- InGaPSb (R3m): MACE-MPA-0 (machine-learned potential) enthalpy of formation -0.10 eV atom⁻¹
- Sn₃SSeTe (P3m1): r²SCAN+rVV10 enthalpy of formation -0.39 eV atom⁻¹
- PtInSn (F-43m): PET-MAD-S 1.6 (machine-learned potential) enthalpy of formation -0.57 eV atom⁻¹
- VMn3N (Pm-3m): SevenNet-l3i5 (machine-learned potential) enthalpy of formation -0.24 eV atom⁻¹
- ordered Cd₀.₅Hg₀.₅Cl₂ (P-4m2): r²SCAN+D3(BJ) (remark: doubtful: it includes the strain energy of another functional's geometry) enthalpy of formation -1.06 eV atom⁻¹
- Mg₇SeTe₆ (R-3m): PBE enthalpy of formation -0.86 eV atom⁻¹
- HfNb₂N₃ (P4/mmm): PET-OMAD-S (machine-learned potential) enthalpy of formation -1.44 eV atom⁻¹
- Al₂B₂N₃Sb (Cm): PET-OMat-S (machine-learned potential) enthalpy of formation -0.50 eV atom⁻¹
- YAl₃N₄ (Cmmm): PBE enthalpy of formation -1.09 eV atom⁻¹
- ScAsO₄ (scandium arsenate) (I-4): revPBE+D3(BJ)-ATM enthalpy of formation -2.02 eV atom⁻¹
- NbMo₂PtS₈ (P-6m2): LDA enthalpy of formation -0.98 eV atom⁻¹
- ordered Si₀.₅Ge₀.₃Sn₀.₂ (R3m): MACE-MPA-0 (machine-learned potential) enthalpy of formation 0.08 eV atom⁻¹
- MoReTe₄ (P-6m2): PET-OMat-S (machine-learned potential) (remark: doubtful: it includes the strain energy of another functional's geometry) enthalpy of formation -0.05 eV atom⁻¹
- Sn2BiTaO6 (Pmm2): MACE-MPA-0 (machine-learned potential) (remark: doubtful: it includes the strain energy of another functional's geometry) enthalpy of formation -1.84 eV atom⁻¹
- FeCo₂Ni (P4/mmm): PBE enthalpy of formation 0.02 eV atom⁻¹
- Sn₂Ge₃SiN₈ (Cm): PET-OMAD-S (machine-learned potential) enthalpy of formation -0.17 eV atom⁻¹
- Sr₂HfZrO₆ (P4/mmm): r2SCAN (remark: doubtful: it includes the strain energy of another functional's geometry) enthalpy of formation -3.66 eV atom⁻¹
- CsRbMgSe₂ (P-4m2): PBEsol enthalpy of formation -0.82 eV atom⁻¹
- CuC₂N₂Te₂, sheet: AM05 enthalpy of formation 0.58 eV atom⁻¹
- AlB7N4P4 (Pmm2): PBE+D3(BJ) enthalpy of formation -0.40 eV atom⁻¹
- La2ScFeO6 (P4/mmm): r2SCAN (remark: doubtful: it includes the strain energy of another functional's geometry) enthalpy of formation -3.16 eV atom⁻¹
- MnFeNi6 (P4/mmm): SCAN (remark: doubtful: it includes the strain energy of another functional's geometry) enthalpy of formation -0.20 eV atom⁻¹
- ordered ZnSe₀.₅Te₀.₅ (P-6m2): revPBE (remark: doubtful: it includes the strain energy of another functional's geometry) enthalpy of formation -0.23 eV atom⁻¹
- Pt₂PdSi (P2₁/m): PBEsol enthalpy of formation -0.40 eV atom⁻¹